{"formula": "ScInS2", "sg": "P6_3/mmc, #194", "case": "-3% biaxial strain in the (0001) plane", "xc": "r2SCAN", "remark": "without LO-TO splitting", "highest Γ-point phonon frequency [cm-1]": 392}
{"formula": "IrIn2", "sg": "P-62m, #189", "xc": "PBEsol", "remark": "without LO-TO splitting", "highest Γ-point phonon frequency [cm-1]": 192}
{"formula": "In2Al3N2Sb3", "sg": "R3m, #160", "xc": "PET-OMat-S (machine-learned potential)", "remark": "without LO-TO splitting", "highest Γ-point phonon frequency [cm-1]": 660}
{"formula": "CaRu2GeAs", "sg": "I4mm", "case": "+0.5% biaxial strain in the (100) plane", "xc": "PBEsol", "remark": "without LO-TO splitting", "highest Γ-point phonon frequency [cm-1]": 286}